Simulation summary

| formula | space group | system | functional | energy relative to the unstrained structure [meV per atom] | shear stress component [GPa] |
|---|---|---|---|---|---|
| zirconium tantalum carbide ZrTaC2 | P4/mmm | strained +4.5% in shear between [001] and [110] | PET-OMAD-S (machine-learned potential) | 9.743 | 6.282 |